First-principles data

At the DFT-r2SCAN level, intermetallic LaMgAuZn2 (space group Imm2, no. 44) shows a shear modulus of 21.2 GPa, a modulus of elasticity of 57.8 GPa, a Poisson ratio (ν) of 0.36, a ρ_calc of 7.64 g cm⁻³, a bulk modulus (K) of 70.4 GPa and an AU of 2.0. According to DFT-r2SCAN, SrIrPtGe2 (space group P4/nmm) has a shear modulus of 53.7 GPa, a modulus of elasticity of 141 GPa, a Poisson ratio (ν) of 0.31, a ρ_calc of 10.8 g cm⁻³, a bulk modulus (K) of 122 GPa and an AU of 0.13. At the r²SCAN+rVV10 level, Ag2HgGeTe3S (space group Cm) shows a shear modulus of 11.8 GPa, a modulus of elasticity of 32.2 GPa, a Poisson ratio (ν) of 0.36, a ρ_calc of 6.48 g cm⁻³, a bulk modulus (K) of 38.3 GPa and an AU of 1.7. At the DFT-r2SCAN level, Pt2HfO6 (space group P-31m) shows a shear modulus of 99.5 GPa, a modulus of elasticity of 261 GPa, a Poisson ratio (ν) of 0.31, a ρ_calc of 10.8 g cm⁻³, a bulk modulus (K) of 218 GPa and an AU of 1.2. At the DFT-r2SCAN level, intermetallic ScRh4ZnAl2 (space group P4/mmm, no. 123) shows a shear modulus of 98.2 GPa, a modulus of elasticity of 252 GPa, a Poisson ratio (ν) of 0.28, a ρ_calc of 8.56 g cm⁻³, a bulk modulus (K) of 192 GPa and an AU of 0.00. At the r²SCAN+U level, BaGdCo2O5 (space group P4/mmm) shows a shear modulus of 67.2 GPa, a modulus of elasticity of 174 GPa, a Poisson ratio (ν) of 0.29, a ρ_calc of 7.11 g cm⁻³, a bulk modulus (K) of 136 GPa and an AU of 0.83. According to DFT-r2SCAN, CaCrAs2 (calcium chromium arsenide) (space group R-3m, no. 166) has a shear modulus of 30.7 GPa, a modulus of elasticity of 80.5 GPa, a Poisson ratio (ν) of 0.31, a ρ_calc of 4.86 g cm⁻³, a bulk modulus (K) of 70.9 GPa and an AU of 3.5. According to DFT-r2SCAN, Hf2ZnB2 (space group Cmmm) has a shear modulus of 137 GPa, a modulus of elasticity of 325 GPa, a Poisson ratio (ν) of 0.19, a ρ_calc of 11.3 g cm⁻³, a bulk modulus (K) of 169 GPa and an AU of 0.77. According to DFT-r2SCAN, CuBa2TeO6 (space group P-1, no. 2) has a shear modulus of 43.5 GPa, a modulus of elasticity of 113 GPa, a Poisson ratio (ν) of 0.30, a ρ_calc of 6.55 g cm⁻³, a bulk modulus (K) of 92.1 GPa and an AU of 0.72. According to r²SCAN+rVV10, Cr2TiTe6 (chromium titanium telluride) (space group C2/m, no. 12) has a shear modulus of 12.7 GPa, a modulus of elasticity of 33.7 GPa, a Poisson ratio (ν) of 0.33, a ρ_calc of 6.24 g cm⁻³, a bulk modulus (K) of 31.8 GPa and an AU of 2.1. At the r²SCAN+rVV10 level, RbNa2Au3As2 (rubidium sodium gold arsenide) (space group R-3m, no. 166) shows a shear modulus of 16.8 GPa, a modulus of elasticity of 43.7 GPa, a Poisson ratio (ν) of 0.30, a ρ_calc of 7.53 g cm⁻³, a bulk modulus (K) of 36.2 GPa and an AU of 0.72. At the DFT-r2SCAN level, Hf2W2C3 (hafnium tungsten carbide) (space group C2/m, no. 12) shows a shear modulus of 113 GPa, a modulus of elasticity of 290 GPa, a Poisson ratio (ν) of 0.29, a ρ_calc of 14.1 g cm⁻³, a bulk modulus (K) of 201 GPa and an AU of 2.4. According to DFT-r2SCAN, intermetallic Pr2PdGa12 (space group P4/nbm, no. 125) has a shear modulus of 46.3 GPa, a modulus of elasticity of 116 GPa, a Poisson ratio (ν) of 0.25, a ρ_calc of 7.07 g cm⁻³, a bulk modulus (K) of 76.7 GPa and an AU of 0.18. According to DFT-r2SCAN, intermetallic MoPt5 (space group Cmmm, no. 65) has a shear modulus of 93.2 GPa, a modulus of elasticity of 251 GPa, a Poisson ratio (ν) of 0.35, a ρ_calc of 19.4 g cm⁻³, a bulk modulus (K) of 271 GPa and an AU of 0.29. According to r²SCAN+rVV10, LiInSe2 (lithium indium diselenide) (space group Pna2_1, no. 33) has a shear modulus of 14.4 GPa, a modulus of elasticity of 38.0 GPa, a Poisson ratio (ν) of 0.32, a ρ_calc of 4.48 g cm⁻³, a bulk modulus (K) of 35.1 GPa and an AU of 0.20. As measured, LiInSe2 (Pna21) has a density of 4.47 g/cm³ (orthorhombic). At the DFT-r2SCAN level, intermetallic ScMg2Ag (space group I4/mmm, no. 139) shows a shear modulus of 29.4 GPa, a modulus of elasticity of 75.7 GPa, a Poisson ratio (ν) of 0.29, a ρ_calc of 4.05 g cm⁻³, a bulk modulus (K) of 58.5 GPa and an AU of 1.7. At the DFT-r2SCAN level, intermetallic Co8Al (space group I4/mmm, no. 139) shows a shear modulus of 92.4 GPa, a modulus of elasticity of 240 GPa, a Poisson ratio (ν) of 0.30, a ρ_calc of 8.30 g cm⁻³, a bulk modulus (K) of 197 GPa and an AU of 2.1. According to r²SCAN+rVV10, CuO2F2 (space group C2/m, no. 12) has a shear modulus of 11.1 GPa, a modulus of elasticity of 28.7 GPa, a Poisson ratio (ν) of 0.29, a ρ_calc of 3.40 g cm⁻³, a bulk modulus (K) of 15.4 GPa and an AU of 7.1. According to DFT-r2SCAN, intermetallic Ni8Pt (space group I4/mmm, no. 139) has a shear modulus of 104 GPa, a modulus of elasticity of 270 GPa, a Poisson ratio (ν) of 0.30, a ρ_calc of 11 g cm⁻³, a bulk modulus (K) of 224 GPa and an AU of 0.62. According to r²SCAN+rVV10, ordered Mg0.25Zn0.75Te (space group I-42m, no. 121) has a shear modulus of 20.8 GPa, a modulus of elasticity of 54.6 GPa, a Poisson ratio (ν) of 0.31, a ρ_calc of 5.16 g cm⁻³, a bulk modulus (K) of 48.2 GPa and an AU of 0.72. According to r²SCAN+rVV10, TaIrSe4 (tantalum iridium selenide) (space group Pmn2_1, no. 31) has a shear modulus of 23.1 GPa, a modulus of elasticity of 59.2 GPa, a Poisson ratio (ν) of 0.28, a ρ_calc of 8.70 g cm⁻³, a bulk modulus (K) of 34.4 GPa and an AU of 8.3. According to DFT-r2SCAN, intermetallic PdGa4Al (space group I4/mcm, no. 140) has a shear modulus of 50.6 GPa, a modulus of elasticity of 129 GPa, a Poisson ratio (ν) of 0.27, a ρ_calc of 6.77 g cm⁻³, a bulk modulus (K) of 92.2 GPa and an AU of 0.27. At the r²SCAN+rVV10 level, C3H6Cl4CuN2O (space group P2_1/c, no. 14) shows a shear modulus of 6.7 GPa, a modulus of elasticity of 17.8 GPa, a Poisson ratio (ν) of 0.34, a ρ_calc of 2.22 g cm⁻³, a bulk modulus (K) of 17.7 GPa and an AU of 2.2. At the DFT-r2SCAN level, Ti6RhTe2 (space group P-62m) shows a shear modulus of 59.9 GPa, a modulus of elasticity of 156 GPa, a Poisson ratio (ν) of 0.30, a ρ_calc of 6.68 g cm⁻³, a bulk modulus (K) of 131 GPa and an AU of 0.11.